Calculated properties

a calculation of effective masses (r2SCAN on HSE06's structure, without spin-orbit coupling) predicts that magnesium zinc tin oxide (MgZnSn2O6) (space group R3) has a smallest principal effective mass of holes of 2.10 m_e, a hole effective mass in the heaviest direction of 4.43 m_e, an energy separation between the highest and second-highest valence bands at the VBM k-point of 0.26 eV, a smallest vertical gap to the next band up among states near the conduction band edge of 3.68 eV and a smallest energy separation to the next band among states near the valence band maximum of 0.02 eV. a calculation of effective masses (r2SCAN on HSE06's structure, without spin-orbit coupling) predicts that Ra2SnO4 (space group I4/mmm) has a smallest principal effective mass of holes of 1.23 m_e, a hole effective mass in the heaviest direction of 1.97 m_e, an energy separation between the highest and second-highest valence bands at the VBM k-point of 0.79 eV, a smallest vertical gap to the next band up among states near the conduction band edge of 1.45 eV and a smallest energy separation to the next band among states near the valence band maximum of 0.36 eV. a calculation of effective masses (r2SCAN on HSE06's structure, without spin-orbit coupling) gives Al2Ge2O7 (space group C2/m) a smallest principal effective mass of holes of 2.83 m_e, a hole effective mass in the heaviest direction of 22.17 m_e, an energy separation between the highest and second-highest valence bands at the VBM k-point of 0.48 eV, a smallest vertical gap to the next band up among states near the conduction band edge of 2.26 eV and a smallest energy separation to the next band among states near the valence band maximum of 0.25 eV. a calculation of effective masses (r2SCAN on HSE06+D3's structure, without spin-orbit coupling) predicts that InTeCl (space group P3m1) has a smallest principal effective mass of holes of 0.62 m_e, a hole effective mass in the heaviest direction of 3.07 m_e, an energy separation between the highest and second-highest valence bands at the VBM k-point of 0.00 eV, a smallest vertical gap to the next band up among states near the conduction band edge of 2.52 eV and a smallest energy separation to the next band among states near the valence band maximum of 0.00 eV. a calculation of effective masses (r2SCAN on HSE06's structure, without spin-orbit coupling) gives calcium cadmium phosphide (Ca2CdP2) (space group Cmc2_1) a smallest principal effective mass of holes of 0.24 m_e, a hole effective mass in the heaviest direction of 1.59 m_e, an energy separation between the highest and second-highest valence bands at the VBM k-point of 0.16 eV, a smallest vertical gap to the next band up among states near the conduction band edge of 0.00 eV, a smallest energy separation to the next band among states near the valence band maximum of 0.10 eV and a larger of mean m_e* and mean m_h* at the r²SCAN level of 0.51 m_e. a calculation of effective masses (r2SCAN on HSE06's structure, without spin-orbit coupling) gives HgSiO3 (space group R-3) a smallest principal effective mass of holes of 0.85 m_e, a hole effective mass in the heaviest direction of 2.25 m_e, an energy separation between the highest and second-highest valence bands at the VBM k-point of 0.48 eV, a smallest vertical gap to the next band up among states near the conduction band edge of 4.08 eV and a smallest energy separation to the next band among states near the valence band maximum of 0.04 eV. a calculation of effective masses (r2SCAN on HSE06's structure, without spin-orbit coupling) predicts that wurtzite-derived Mg2SbN3 (space group Cmc21) has a smallest principal effective mass of holes of 0.42 m_e, a hole effective mass in the heaviest direction of 5.12 m_e, an energy separation between the highest and second-highest valence bands at the VBM k-point of 0.23 eV, a min[E_CB2(k) − E_CB1(k)] for k near the CBM (r2SCAN) of 2.39 eV and a smallest energy separation to the next band among states near the valence band maximum of 0.15 eV. a calculation of effective masses (r2SCAN on HSE06's structure, without spin-orbit coupling) gives ZnInPS (space group Pca2_1) a smallest principal effective mass of holes of 1.01 m_e, a hole effective mass in the heaviest direction of 1.31 m_e, an energy separation between the highest and second-highest valence bands at the VBM k-point of 0.02 eV, a smallest vertical gap to the next band up among states near the conduction band edge of 0.44 eV, a smallest energy separation to the next band among states near the valence band maximum of 0.00 eV and a larger of mean m_e* and mean m_h* at the r²SCAN level of 1.12 m_e.